Computed values

Ca2Be7N6 [R3] by DFT-r2SCAN => mean atomic volume 8.7 Å^3/atom
CsLuF4 [P-3m1] by DFT-HSE06 => mean atomic volume 18.1 Å^3/atom